## LiPt₂Sn (space group P6₃/mmc), -0.75% biaxial strain parallel to (0001)
PBE results
V/N: 18.0 A^3/atom

## TiTaNbCo₉ (space group P4mm), ε_biax = +3% in the (110) plane, all other strains zero
PBEsol results
mean NN distance: 2.523 Å
smallest first-neighbour distance of niobium: 2.523 Å
maximum distance from Nb to its first-shell neighbors: 2.599 Å

## HfGe₂TiO₈ (space group C2/m), -2% biaxial strain parallel to (010)
GW (G0W0@PBE) results
calculated minimum direct energy gap: 3.195 eV

## HfAgGe (space group I4/mmm)
rSCAN results
remark: doubtful: it includes the strain energy of another functional's geometry
formation energy per atom: -0.40 eV per atom

## CdZnTe2 (space group R3m), +1% biaxial strain in the (0001) plane
PBE+rVV10L results
conduction-band effective mass: 0.06 m₀

## AuBSi (space group P6₃/mmc), constrained to the AgBSi lattice
PBEsol results
mean NN distance: 2.264 Å
average distance from the Au site to its 12 nearest neighbors: 2.832 Å

## Zr2Nb3C2N3 (space group R3m), at 12 GPa
r2SCAN results
density of states within about 0.2 eV of the Fermi energy: 0.314 states/eV per atom

## AgFeH₄ (space group Cmmm)
rev-vdW-DF2 results
density of states within about 0.2 eV of the Fermi energy: 0.518 states/eV per atom
spin polarization near the Fermi level: -71.30 %
max. atomic spin moment m_s: 1.840 Bohr magnetons

## SrBaMn₂O₅ (space group Pmmm)
revPBE results
total magnetic moment per atom: 0.78 μ_B/atom

## MgSiO₃ (magnesium metasilicate) (space group C2/m), ε_biax = +3% in the (100) plane, all other strains zero
PBE0@PBE results
calculated band gap: 6.88 eV
expt.: unstrained MgSiO3 (enstatite, Pbca): band gap = 8.8 eV (300 K, normal-incidence specular reflectance)

## FeNiP2Cl2 (space group Pm), at 6 GPa
PBEsol results
V/N: 14.5 A^3/atom

## C14 Laves phase TiFe₂, -2.4% biaxial strain parallel to (0001)
LDA results
strain perpendicular to the (0001) plane: 2.055 %